Computed values

La2Cu2O5 (Pbam), Zn substituting for Cu, 1 in 8; HSE06 (remark: doubtful: the cells may differ in a second way, such as a distortion that only some of them made, so their differences needn't come from the stated change); substitution energy E_sub: -1.67 eV
tetragonal CrRe4Si3 (I4/mcm, No. 140); PBEsol; volume per atom: 13.0 Å3/atom
cubic AuCaGeLa (F-43m, No. 216), neutral Ge_i, 32-atom cell, μi = μi(pure element); r2SCAN; formation enthalpy: 1.70 eV
tetragonal Ru5YZr4 (P4/mmm, No. 123); r2SCAN; D(E) averaged from about 0.4 eV below to about 0.4 eV above EF: 0.283 states/eV per atom